When the Si_2Ge≡Ge• dangling bond with added Cl, near the SiO₂/relaxed Si₀.₂₅Ge₀.₇₅(001) interface (distance from interface 1 into the Si₀.₂₅Ge₀.₇₅: 1.4 Å) is calculated with HISS (remark: one site in one model; the site was built around H, so may be tight; a lower structure may be missing; not checked against measurements), the binding energy (positive if bound) relative to a free Cl atom (charge 0 before and after) is 2.96 eV, the binding energy (positive if bound) relative to a free Cl atom (Fermi level at the VBM of Si0.25Ge0.75) is 2.91 eV, the binding energy (positive if bound) relative to a free Cl atom (Fermi level at mid-gap of Si0.25Ge0.75) is 2.96 eV and the binding energy (positive if bound) relative to a free Cl atom (Fermi level at the CBM of Si0.25Ge0.75) is 2.63 eV.
When an interstitial H atom near the interface of a SiO₂ layer on Si(111) (5.3 Å into amorphous SiO₂ from interface 2, bonded to 1 O at charge +1 and to 1 Si at charge -1, EF at the Si VBM, H₂ molecule reference) is calculated with DFT (r2SCAN) (remark: one site in one model; its depth differs with its charge; not checked against measurements), the formation energy (charge +1) is 1.22 eV.
We ran DFT (r2SCAN) on cubic In₂O₃ (space group Ia-3) in which Ti replaces 1.56% of the In atoms (4.8×10²⁰ cm⁻³) (periodic dopant array (neutral), site among 6 O, lattice not relaxed for doping (undoped r2SCAN), site symmetry 2) (remark: not checked against measurements; another form is close in energy, and other methods may prefer it) and found that its mean nearest-neighbor distance of Ti is 2.022 Å, its shortest nearest-neighbor distance of Ti is 1.937 Å, its longest nearest-neighbor distance of Ti is 2.157 Å, its displacement of Ti from the lattice site is 0.03 Å, its mean nearest-neighbor distance of the replaced atom in the undoped host is 2.189 Å and its mean linear lattice strain if the cell were freed is -0.039 %.
When Al-site Zr complexed with Al-site Ca in w-aluminum nitride (charge -1, spin 1/2, about Cs symmetry, nucleus: N with 2 Al at 1.81 Å, 1 Zr at 2.09 Å and 1 Ca at 2.21 Å, 2.09 Å from the atom with the most spin) is calculated with hybrid DFT (HSE06), the isotropic ¹⁴N hyperfine coupling a is -0.95 MHz, the axial ¹⁴N hyperfine coupling b (A∥ = a + 2b) is 1.78 MHz, the quadrupole coupling eQVzz/h of ¹⁴N is -1.08 MHz, the field-gradient asymmetry η is 0.69, the net spin on the atom (in its Voronoi cell) is 0.050 electrons and the net p spin on the atom (in its PAW sphere) is 0.012 electrons.
When a Zr atom (bonded to 6 O at 1.99 to 2.47 Å; 2.3 Å from the defect's centre; 1.5 Å into the orthorhombic Hf0.5Zr0.5O2 from the interface) at an O vacancy (charge +2; 0.4 Å into the orthorhombic Hf0.5Zr0.5O2 from the interface) in a stack of orthorhombic Hf0.5Zr0.5O2(100) on amorphous SiO2 is calculated with HSE06 ΔSCF (remark: atoms' shifts narrowly missed their lab check; one small model of the interface; the alloy is an ordered stand-in), the core-level Zr 3d binding-energy shift (relative to the mean line inside the orthorhombic Hf0.5Zr0.5O2 without the defect) is 0.91 eV.
We ran PBEsol on rescaled r2SCAN geometries on O bound to the W vacancy in tungsten semicarbide (space group P-31m) (O coordinated by 3 W and 1 C, vacancy formation energy included, O from H₂O releasing H₂, removed W referenced to elemental W) (remark: not checked against measurements) and found that its solution energy (without zero-point energy) is 2.73 eV and its solution energy (with zero-point energy from r2SCAN) is 2.53 eV.
We ran r2SCAN-D4/SMD//B3LYP-D4 with 12 explicit outer waters on the loss of H⁺ from the neutral complex [Mn(C₄H₄O₆)(H₂O)₃] to give [Mn(C₄H₃O₆)(H₂O)₃]⁻ in water (ligand, in any protonation state: L-tartrate) (remark: the same calculation in ωB97M-V/SMD missed its lab check; the method's mean absolute error on like measurements is 2.6 log units) and found that its pKa at 25 °C is 5.4.
When a 0°-aligned (parallel) bilayer of HfS₂ on its sliding path from AbC–AbC to AbC–BcA stacking (stacking written from the bottom layer up, anion sites capitalized) is calculated with rev-vdW-DF2 (remark: not checked against measurements), the peak interlayer shear stress (out of AbC AbC stacking) is 482 MPa.
We ran RPBE on Al at the coincidence-site interface joining Ru(0001) to TiN(001) (solute coverage 1 atom per 1.01 nm², 16:11 coincidence cell, 4.3° rotation, TiN strained 3.1% and -0.2%) (remark: not checked against measurements; an idealized interface, with no sites tried inside the TiN) and found that its segregation energy from a substitutional site in bulk Ru (negative if bound) (most stable site) is -0.61 eV.
When a free-standing (100) nanofilm (thickness 1.07 nm) of copper (space group Fm-3m) (thickness: 6 atomic layers, top-side adsorbate: ordered Cl at 7.8 atoms/nm², temperature: 300 K, transport direction: [011]) is calculated with DFT (r2SCAN) (remark: not checked against measurements), the ballistic conductance per width is 9.25 G₀/nm, the ballistic conductance per cross-sectional area is 0.668 ×10¹⁵ S/m², the ratio to the bulk's ballistic conductance per area is 0.569, the ratio to the bulk's conductivity (at the same constant relaxation time) is 0.469 and the ratio to the clean film's ballistic conductance (along the same crystal direction) is 0.581.
We ran RPBE//r2SCAN+rVV10 on the reaction H(surface) + HF(g) → F(surface) + H2(g) on diamond(100)-(2×1), with one H on each dimer atom, after replacing 15.8 H per nm² by F (1.01 nm² supercell) (remark: r2SCAN+rVV10 missed its lab check on metals) and found that its mean reaction energy (from zero up to this coverage) is 1.24 eV and its mean reaction energy (from 11.9 per nm² up to this coverage) is 1.64 eV.
When a H interstitial in ordered AlSb₀.₅As₀.₅ (space group P-4m2) (ordered structure, atoms exchanged with the bulk elements) is calculated with r2SCAN+rVV10 with HSE06 band edges (remark: a lower state may be missing; not checked against measurements), the formation energy with Fermi level in mid gap is 1.10 eV and the most stable charge with Fermi level in mid gap is -1 e.
We ran RPBE on Si3N4 (space group P31c) (α-Si3N4-type structure, in tension along [10-10], other stresses relaxed) (remark: not checked against measurements) and found that its engineering tensile strain at the peak stress is 16.9 %.
When an O atom (bonded to 1 In and 2 Ga at 1.85 to 2.16 Å) in amorphous In-Ga mixed oxide with a molar In-to-Ga ratio of 1:5 (no defects, quench #6) is calculated with DFT (r2SCAN) (remark: such values missed their lab check; a learned potential made the glass), the quadrupole coupling C_Q of ¹⁷O is 5.49 MHz and the field-gradient asymmetry η is 0.37.
When interstitial Mg in rutile GeO2 (space group P42/mnm) (charge +2, no free-carrier scattering, averaged over directions) is calculated with HSE06 (partly with r2SCAN force constants) + T-matrix and Boltzmann transport (remark: the same calculation in r2SCAN missed its lab check on dopants that give free carriers; the defect's scattering is probably a little low), the threshold defect concentration (lowering the lattice thermal conductivity at 300 K by 10%) is 1.4e+19 cm⁻³ and the threshold defect concentration (lowering the lattice thermal conductivity at 300 K by 50%) is 2.3e+20 cm⁻³.
We ran hybrid DFT (HSE06) on a H interstitial complexed with the N vacancy in c-boron nitride (S = 1/2 center, net charge +1, symmetry ~C3v) and found that its net spin on all the B atoms is 0.71 electrons, its net spin on all the H atoms is 0.17 electrons and its net spin on all the N atoms is 0.13 electrons.
We ran RPBE + defect scattering theory on the Rh vacancy complexed with a C interstitial in Rh₂Si (space group Pnma) (Rh vacancy (4c, nearest neighbour Si at 2.39 Å)) (remark: not checked against measurements) and found that its residual resistivity in the dilute limit (averaged over directions) is 63.8 μΩ cm per at.%.
We ran r2SCAN+rVV10//rev-vdW-DF2 on CH3OH adsorbed on Ir(111) precovered with 1.9 (MeCp) per nm² (1.61 nm² cell) (remark: the same calculation in rev-vdW-DF2 missed its lab check on clean surfaces; the clean surface's cell may differ in width; it binds differently on the clean surface) and found that its change in adsorption energy from the clean surface (positive if weaker) is 0.29 eV.
When the reaction SiH3CH3* → CH3* + SiH3* on Si/Ti-terminated C54-TiSi2(131) (axes a < b < c) is calculated with rev-vdW-DF2 (remark: a lower path, on which other bonds change too, may exist), the C-Si distance in the transition state (breaking bond) is 2.23 Å, the magnitude of the transition state's imaginary frequency (rigid slab) is 228 cm-1, the net Bader charge on the adsorbate in the transition state is -0.83 e and the zero-point correction to the forward barrier is -0.03 eV.
We ran DFT (PBEsol) on Mg on Be's site next to a vacancy of Be in wurtzite BeO (space group P63mc) (in the lowest form on its migration path) (remark: a rival form or path lies close; not checked against measurements) and found that its lowest principal value of the elastic dipole (positive if it expands the crystal) (charge -2, Fermi level at the valence band top) is 7.4 eV, its middle principal value of the elastic dipole (positive if it expands the crystal) (charge -2, Fermi level at the valence band top) is 23.8 eV and its highest principal value of the elastic dipole (positive if it expands the crystal) (charge -2, Fermi level at the valence band top) is 23.9 eV.
We ran DFT (r2SCAN) on a Ga atom (bonded to 4 O; 2.62 Å from the defect) at interstitial H (charge +1; as a hydroxyl; nearest metals Ga at 2.3 Å, Zn at 2.4 Å, Ga at 2.4 Å, Ga at 2.6 Å and Zn at 2.7 Å) in amorphous Ga-Zn mixed oxide with a molar Ga-to-Zn ratio of 1:2 (remark: such values missed their lab check; a learned potential made the glass) and found that its quadrupole coupling C_Q of ⁷¹Ga is 18.2 MHz and its field-gradient asymmetry η is 0.38.
We ran HSE06-D3(BJ) on r2SCAN+rVV10 geometries on an AP-stacked heterobilayer of GaSe-structured AlS over HfS₂ with the AbC BaaB stacking sequence (stacking listed bottom to top, anions in uppercase, layers strained to a common in-plane lattice constant) (remark: not checked against measurements; sensitive to the layer spacing, which this method didn't relax) and found that its energy relative to AbC AccA stacking is 14.26 meV per unit cell.
We ran DD-RSH-CAM on Cd on Zr's site in ZrSiO4 (space group I41/amd) (remark: this charge state isn't settled) and found that its distance from the Cd atom to its nearest neighbour, O (charge -2) is 2.25 Å and its displacement of the Cd atom from the lattice site (charge -2) is 0.00 Å.
When a vacuum-separated Hf₀.₅Zr₀.₅O₂ (101) slab containing 8 cation planes and constructed from the non-centrosymmetric orthorhombic structure (space group Pca2_1) (polar axis along c, alternating Hf and Zr planes, 1 HF adsorbed per 37 Å² surface cell on each side) is calculated with one-shot HSE06 on r2SCAN+rVV10 orbitals and geometries (remark: not checked against measurements; includes the effect of the field from its faces' net charge; it may have no barrier to the lower form; only metastable), the excess energy per surface area (mean of both faces, relative to the crystal and free HF at 0 K) is 0.582 J/m² and the energy relative to the bulk monoclinic (P21/c) phase and free HF at 0 K is 233.3 meV per cation.